According to scalar-relativistic Hartree-Fock, an isolated pair of neutral N and Ga atoms (lowest electronic state found, head-on collision, by centre-of-mass energy) (remark: not checked against measurements) has a distance of closest approach r0 at E = 3 eV of 1.465 angstrom, a distance of closest approach r0 at E = 10 eV of 1.247 angstrom, a distance of closest approach r0 at E = 30 eV of 1.025 angstrom, a distance of closest approach r0 at E = 100 eV of 0.766 angstrom, a distance of closest approach r0 at E = 300 eV of 0.559 angstrom and a distance of closest approach r0 at E = 1000 eV of 0.3801 angstrom.

According to RPBE//rev-vdW-DF2, atomic I adsorbed on Si-terminated C49-TiSi2(021) (axes a < c < b) (remark: the same calculation in rev-vdW-DF2 missed its lab check on binding energies) has a harmonic Gibbs free energy of adsorption at 10 Pa and 200 °C of -1.20 eV, a harmonic Gibbs free energy of adsorption at 10 Pa and 300 °C of -1.00 eV and a harmonic Gibbs free energy of adsorption at 10 Pa and 400 °C of -0.79 eV.

At the TASK level, an O vacancy with added H near the interface of amorphous SiO2 on amorphous InGaZnO4 (0.7 Å into the amorphous InGaZnO4 from interface 2) (remark: one site in one model; the glass itself may hold the carrier; the passivant doesn't stay bonded at the defect; includes a wider rearrangement of the stack; its depth differs with its charge; the same calculation in HSE06 missed its lab check) shows a +3/+1 trap level above the valence band edge of amorphous InGaZnO4 of 1.93 eV.

According to r2SCAN, the O-site N dopant in amorphous InGaZnO (In/Ga/Zn = 3/2/1) (at an O site originally bonded to Ga at 1.87 Å, Zn at 2.04 Å, Zn at 2.09 Å, In at 2.10 Å, Fermi level at the conduction band minimum, against ½N2 and ½O2) (remark: a learned potential made the glass; not checked against measurements, and a related check on crystals missed; one site in one model) has a ΔEf (charge -1) of 4.17 eV.

According to ωB97M-V//ωB97X-D3(BJ), the gas-phase dissociation HfCp⁺ → Hf + Cp⁺ (remark: not checked against measurements; a ground state's spin is unsure; spin-contaminated; an atom's spin-orbit lowering may be too small) has a ΔE_diss(0 K) of 6.55 eV.

At the r2SCAN molecular dynamics level, one impact of a neutral 25 eV H atom on adsorbate-free monoclinic HfO2(-111) (incident along the normal, on a line that passes 0.80 Å from O 1.2 Å below the top and 1.59 Å from Hf 1.2 Å below the top, slab at 0 K, depths below the host's highest atom, negative above it) (remark: one trajectory, not a mean) shows a kinetic energy of the projectile at t = 31.6 fs of 23.57 eV.

According to r2SCAN, P(Si) in zirconium(IV) silicate (I41/amd) has a d_min(P–O), q = 0 of 1.51 angstrom, an off-centre displacement of the P atom at charge 0 of 0.03 angstrom, a d_min(P–O), q = -1 of 1.56 angstrom and an off-centre displacement of the P atom at charge -1 of 1.09 angstrom.

According to RPBE, Ga on Ni's site in Ni (Fm-3m) (remark: this method missed its lab check) has an Ω_rel of 2.4 Å3, a formation energy sensitivity to equibiaxial tensile strain in the (111) plane, ∂E_form/∂ε of -38 meV/% and a ∂E_form/∂ε for [100] uniaxial loading with free lateral relaxation, tensile strain positive of -8 meV/%.

According to LAK on r2SCAN geometries, a Ga atom (bonded to 4 O; 3.81 Å from the defect) at an O vacancy holding two H (charge 0; as two H on metals; the missing O was bonded to 1 Ga and 2 Zn; nearest metals Zn at 1.5 Å, Zn at 2.7 Å, Zn at 2.8 Å, Zn at 3.5 Å and Ga at 3.5 Å) in amorphous InGaZnO4 (remark: such values missed their lab check; a learned potential made the glass; the structure isn't a minimum in HSE06; includes a lasting rearrangement of the glass) has a gallium-71 quadrupolar coupling C_Q of 14.3 MHz.

At the ωB97M-V//r2SCAN+rVV10 level, the reaction Hf(NEtMe)4 → Hf(NEtMe)3* + NEtMe* (Hf(NEtMe)4 = tetrakis(ethylmethylamido)hafnium) on bare amorphous Al2O3 (1.11 nm² cell) (remark: r2SCAN+rVV10 missed its lab check on barriers; an unconfirmed saddle; crowded by its periodic images; includes a rearrangement of the surface; one patch of a glass that a learned potential made) shows an activation barrier relative to the adsorbed state of 1.31 eV.

At the r2SCAN+rVV10 level, the band of the O-H stretch of OH bonded to Si (one mode per cell) at the reacting site after the step O-H* + SiH3(NiPr2) → O-SiH3* + HNiPr2 on α-cristobalite SiO2(101) slab bearing 4.9 single silanols (≡Si-OH) per square nanometer of surface (1.6 nm² cell) (remark: the product may have lower forms) shows a mean length of the bonds involved in the stretch of 0.962 angstrom and a Cartesian interatomic force constant along the bond of 49.5 eV/Å².

According to HSE06 ΔSCF, an O atom (bonded to 2 Si at 1.67 to 1.68 Å with an angle of 142°; 2.9 Å from the defect's centre; 2.0 Å into the Si from the interface) at a regular Si-Si bond with added 2 H (charge 0; 1.3 Å into the Si from the interface) in a stack of model 2 of the SiO2/Si(001) interface (remark: atoms' shifts narrowly missed their lab check; one small model of the interface; atoms move off their sites; the named bond stays whole, and another breaks; includes this model's interface dipole) has an O 1s chemical shift from the average binding energy in the bulk-like region of the amorphous SiO2 in the absence of the defect of -1.51 eV.

At the PBE0-D3(BJ) on r2SCAN+rVV10 geometries level, the reaction La-O + H2O → La-OH + H-O of one molecule with one La-O bond in amorphous La2Si2O7 network (at one 2.64 Å bond picked as typical, with the attacked La bonded to 8 O, and the leaving O to 1 Si and 3 La at angles of 94°, 98° and 113° to the bond) (remark: a learned potential made the glass; the attacked bond doesn't fully break; a higher saddle may lie on the way) shows a theoretical Γ-point band gap of the cell at the transition state of 7.05 eV.

According to PBE0-D3(BJ), gaseous SnCl4(PH3) has a Sn-Cl bond distance, center to ligand of 2.323 angstrom, a Sn-P bond distance, center to ligand of 2.870 angstrom, a partial charge on the central Sn from IAO population analysis of 1.23 e and a q(Sn) of the central atom from Bader analysis of 2.06 e.

At the HSE06 on r2SCAN+rVV10 geometries level, polar orthorhombic ZrO2 with Ti substituting for 6.25% of the cations ((111) film at 0% biaxial strain, one quasi-random Zr30Ti2O64 cell, uniform polarization reversal with the polar and spacer layers swapping roles) (remark: the band's highest image may be no saddle) shows a theoretical band-gap energy (at the transition state) of 4.86 eV.

According to DD-RSH-CAM, C(i) in zinc-blende ZnSe (F-43m) (remark: a lower state may be missing; this method missed its lab check) has a highest stable charge state of 3 e and a lowest charge state that is stable of -2 e.

At the r2SCAN+rVV10 level, an O atom (bonded to H and O, and to Ta of the surface) of intact adsorbed H2O2 on structurally distorted (100)-oriented cubic TaN with a bare surface (coverage 0.65 per nm²) (remark: the thin slab distorts; the surface is metastable, as it has a lower form; at best metastable, as a reacted form is lower) shows an O-H bond distance of 0.97 angstrom, a d_O-O of 1.46 angstrom, a distance from adsorbate O to the bonded surface Ta atom of 2.26 angstrom and a height along the surface normal, measured from the adsorbate-free slab's topmost heavy atom of 1.6 angstrom.

At the r2SCAN molecular dynamics level, a recoiling C atom in SiC (P63mc) (4H polytype, on one of the polytype's inequivalent sites, bonded to 4 Si, 192-atom cell at 0 K, kicked along [0.59 -1 0.41 -0.04], 34° from pointing at a bonded neighbour, on a line that passes 0.4 Å from the C atom 3.0 Å ahead, one trajectory after a recoil of 29.7 eV) shows a recoil atom displacement after 23.71 fs of 2.99 angstrom, a recoil atom displacement after 36.92 fs of 3.79 angstrom, a recoil atom displacement after 53.53 fs of 3.97 angstrom, a recoil atom displacement after 81.2 fs of 4.01 angstrom, a recoil atom displacement after 122.01 fs of 3.83 angstrom and a recoil atom displacement after 180.84 fs of 4.59 angstrom.

According to ωB97M-V/SMD//B3LYP-D4, the aqueous cleavage of the Si-O bond of Si(OH)-O at a corner of the cage Si4O6, whose other corners bear H (a cluster model of SiO2) by HF2⁻ (3 further explicit waters, etchant at 1 mol/L, associative path) (remark: this method missed its lab check) has a free energy of the pre-reaction complex with respect to the isolated reactants at 25 °C of 13.9 kJ mol⁻¹, a Gibbs free energy of the first transition state (Si-F bond formation) relative to the separated reactants at 25 °C of 29.0 kJ mol⁻¹, a ΔG(INT) vs. separated reactants (adduct, 25 °C) of 7.4 kJ mol⁻¹, a ΔG_TS2 relative to the free reactants (Si-O breaking, T = 25 °C) of 19.6 kJ mol⁻¹ and a free energy of the product complex with respect to the isolated reactants at 25 °C of -57.0 kJ mol⁻¹.

According to r2SCAN, an In atom (bonded to 5 O; 2.57 Å from the defect) at interstitial H (charge +1; as a hydroxyl; nearest metals Zn at 2.5 Å, In at 2.6 Å, Ga at 2.7 Å, In at 2.8 Å and Zn at 2.9 Å) in amorphous In-Ga-Zn-O (In:Ga:Zn = 1:1:4) (remark: such values missed their lab check, which had only other elements; a learned potential made the glass) has a ¹¹⁵In nuclear quadrupole coupling constant (C_Q) of -237 MHz and a ηQ of 0.07.

According to r2SCAN, Ti substituting for Si at the coincidence interface of Si-terminated CoSi2(111) with Ta-terminated WC-type TaN(0001) (one solute atom per 0.86 nm², matched at 7:12 surface cells, rotated by 10.9°, TaN strained by -2.2% and -2.2%) (remark: not checked against measurements; an idealized interface, with no sites tried inside the TaN) has a lowest segregation energy, referenced to a substitutional site in bulk CoSi2 (negative values favour segregation) of -0.58 eV.

According to scalar-relativistic r2SCAN, a single gas-phase pair of neutral Al and Pb atoms (lowest electronic state found, spin-unrestricted) has a net number of unpaired electrons at 1.2 Å of 1, a net number of unpaired electrons at 1.3 Å of 1, a net number of unpaired electrons at 1.4 Å of 1, a net number of unpaired electrons at 1.5 Å of 1, a net number of unpaired electrons at 1.6 Å of 1 and a net number of unpaired electrons at 1.8 Å of 1.

At the rev-vdW-DF2 level, Ru(PhEt)(chd) adsorbed on Ru(0001) precovered with 3.8 NH per nm² (1.59 nm² cell, PhEt: ethylbenzene, chd: 1,3-cyclohexadiene) shows a shortest C–Ru bond length between adsorbate and surface of 2.21 angstrom, a longest carbon-carbon bond length in the adsorbate of 1.54 angstrom and a d_max(Ru-C) within the adsorbate of 2.34 angstrom.

At the PBE0-D3(BJ)//ωB97X-D3(BJ) level, gaseous PbOF2 (name: difluorooxolead) (remark: not checked against measurements) shows a vertical ionization potential of 11.06 eV, an adiabatic ionization energy of 10.79 eV, an EA_v of 2.57 eV and an adiabatic electron affinity EA_ad of 4.10 eV.